DFT results

Q: What does DFT (PBEsol) give for CsSbP2O8 (P-3) (-0.8% uniaxial strain along [0001])?
A: The static dielectric constant is 7.1.

Q: What does DFT (PBE) give for ScInGaN3 (P3m1) (+2.25% uniaxial strain along [1-100], other dimensions held) (remark: doubtful)?
A: The static dielectric constant is 14.2.

Q: What does DFT (PBE) give for CsBa2AsBr2 (P-6m2, no. 187) (+0.75% biaxial strain in the (0001) plane) (remark: doubtful)?
A: The static dielectric constant is 13.1.

Measurements on HfO2 (phase not stated) find a static permittivity of 25 (298 K).
Task: estimate the DFT (PBE) result for rutile HfO2 (P4_2/mnm, no. 136).
Answer: static dielectric constant 28.3